DFT results

crystal	case	method	remark	harmonic O-H stretching frequency [cm^-1]	d_O-H [Å]	H Bader charge [e]
H_i defect in amorphous In-Ga oxide, cation ratio In:Ga = 3:1	hydroxyl on Ga and In (O–metal distances 1.99 and 2.13 Å in that order), charge -1, closest O to H outside the hydroxyl at 1.56 Å	r2SCAN	a learned potential made the glass; this method's wavenumbers just missed their lab check	3189	0.987	0.63